Computed values

Mg2YAs2 (P-3m1)
functional: GGA-PBEsol
bulk modulus K: 69 GPa

Lu7InO12 (Pm)
functional: SevenNet-0 (machine-learned potential)
ΔEf: -3.3 eV/atom

Ti2AuAg3 (P4mm)
functional: r2SCAN+rVV10
net spin moment: 0.2 μB per atom

Be3ZnS3Se (R3m)
functional: r²SCAN
harmonic mean of the directional hole effective masses: 0.456 m_0

LaAu2Si2 (I4/mmm)
functional: HISS+SOC
lowest zone-centre optic mode frequency (negative when imaginary): 65.89 cm-1

Ba4PBiO (I4mm)
functional: GGA-PBEsol
ΔEf: -1.5 eV/atom

Na2CdGeS4 (I-42m)
functional: GGA-PBEsol
harmonic mean of the directional hole effective masses: 1.095 m_0
G_Hill: 13.46 GPa
polycrystalline Young's modulus (Hill): 35.55 GPa
elastic modulus C11: 46.77 GPa
elastic modulus C12: 25.53 GPa
elastic modulus C13: 14.24 GPa

Hf2N2Te (P63/mmc)
functional: PET-OMAD-S (machine-learned potential)
bulk modulus K: 146 GPa